amorphous SiO2 with 4.1 OH per nm², MoO2Br2 adsorbed, 1.45 nm² cell; r2SCAN+rVV10 (remark: one patch of a glass that a learned potential made; the slab has a lower form); supercell dipole moment change due to adsorption, positive when the positive end points to the vacuum: -0.02 e Å; zero-point energy correction to the adsorption energy: 0.04 eV; harmonic adsorption entropy at 250 °C and 1 bar: -190 J/(mol K)